* Sc₃ZnN [Pm3̄m, cubic]: r2SCAN bulk modulus 114 GPa